DFT results

FeZr7O16 (space group P1) by r2SCAN => magnetic moment per atom 0.00 μ_B/atom
Co15B16Sb (space group Cm) by r2SCAN => magnetic moment per atom 0.00 μ_B/atom
Mg11Zn24BeO36 (space group Fmm2) by r2SCANh => magnetic moment per atom 0.00 μ_B/atom
ErCu3Ni4O12 (space group Im-3) by r2SCAN (remark: 4f moments left out) => magnetic moment per atom 0.20 μ_B/atom
Y2GaSi (space group P2_1/m) by r2SCAN+rVV10 (remark: the magnetic order is undecided) => magnetic moment per atom 0.00 μ_B/atom
Ni3PdSi4 (space group P21/m) by r2SCAN => magnetic moment per atom 0.00 μ_B/atom
titanite-type CaAlTaO5 by r2SCAN => magnetic moment per atom 0.00 μ_B/atom
LaScAl4 (space group R-3m) by r2SCAN+rVV10 => magnetic moment per atom 0.00 μ_B/atom
CuCd2GaSe4 (space group Pmn2_1) by r2SCAN => magnetic moment per atom 0.00 μ_B/atom
Sb2SiSe4 (space group R3m) by vdW-DF-cx => magnetic moment per atom 0.00 μ_B/atom
NaSr3Be3(BO3)3F4 (space group R3m) by HSEsol => magnetic moment per atom 0.00 μ_B/atom
Au2Zn (space group I4/mmm) by r2SCAN => magnetic moment per atom 0.00 μ_B/atom
G-phase Sc6Co16Si7 by r2SCAN => magnetic moment per atom 0.00 μ_B/atom
Ho2Hf2O7 (space group Fd-3m) by r2SCAN (remark: 4f moments left out) => magnetic moment per atom 0.00 μ_B/atom
TlFeMo2O8 (space group Pnma) by r2SCAN+U+rVV10 => magnetic moment per atom 0.00 μ_B/atom
BaPdAl (space group Pbcm) by r2SCAN => magnetic moment per atom 0.00 μ_B/atom